At the PBEsol level, MgLiP (P-62m) (remark: doubtful: the gap is so narrow that the bands may be inverted) shows a harmonic mean of the directional hole effective masses of 0.321 m0.
At the PBE level, InScY6N8 (C2/m) ([001] axis strained by +2.25%, remaining dimensions unchanged) shows a harmonic mean of the directional hole effective masses of 0.489 m0, an E_strained − E_unstrained of 6.422 meV/atom and a uniaxial stress (tension positive) of 6.531 GPa.
At the PBE level, Sn2LaKO6 (P4/mmm) ((110)-plane biaxial strain: +2%, cell clamped out of plane) (remark: doubtful) shows a harmonic mean of the directional hole effective masses of 2.116 m0.
At the GFN1-xTB (tight binding) level, Ag6CdCl8 (Fm-3m) (remark: doubtful) shows a harmonic mean of the directional hole effective masses of 0.968 m0.
According to PBEsol+D3, CdZn5S6 (P3m1) (+3% biaxial strain in the (0001) plane) has a harmonic mean of the directional hole effective masses of 0.531 m0.
According to PW91, 3C-SiC (F-43m) (+1% uniaxial strain along [110]) has a harmonic mean of the directional hole effective masses of 0.489 m0, an E_strained − E_unstrained of 1.382 meV/atom and a uniaxial stress (tension positive) of 4.392 GPa. When unstrained SiC (3C, F-43m) is measured, the hole mass is 0.45 m_e.
At the r²SCAN+rVV10 level, RuO4 (P-43n) (at 1 GPa) shows a harmonic mean of the directional hole effective masses of 3.333 m0.
According to LDA, GaAl2BN4 (Pmm2) has a harmonic mean of the directional hole effective masses of 2.133 m0.
At the PBE+D3(BJ) level, NiO2 (R-3m) ((0001) in-plane biaxial strain of +1.2%) shows a harmonic mean of the directional hole effective masses of 4.073 m0, an E_strained − E_unstrained of 3.213 meV/atom and an average in-plane stress (σxx + σyy)/2 (tensile > 0) of 4.158 GPa.
At the LDA level, ordered Ga0.5Al0.5Sb (Pmn21) shows a harmonic mean of the directional hole effective masses of 0.114 m0.
At the mBJ level, TiZrPb2O6 (Pmm2) (remark: doubtful) shows a harmonic mean of the directional hole effective masses of 0.679 m0.
According to PBEsol, tetragonal TiPbO3 (P4mm) has a harmonic mean of the directional hole effective masses of 0.469 m0.